Computed values

When a (100) slab of orthorhombic ordered Hf0.5Zr0.5Si2 in Pmma (film thickness 3.7 Å) is calculated with PET-MAD-S 1.6 (machine-learned potential), the surface energy per unit area is 1.63 J m⁻².
When a (100) slab of tetragonal RuSrBaO4 in I4mm (film thickness 5.8 Å) is calculated with DFT (PBEsol), the surface energy per unit area is 1.15 J m⁻².
We ran DFT (PBEsol) on a (001) slab of orthorhombic NiCoSi in Pnma (film thickness 10.5 Å) and found that its surface energy per unit area is 2.50 J m⁻².
We ran CHGNet 0.3.0 (machine-learned potential) on a (110) slab of face-centered cubic Hf (film thickness 4.7 Å) and found that its surface energy per unit area is 1.60 J m⁻².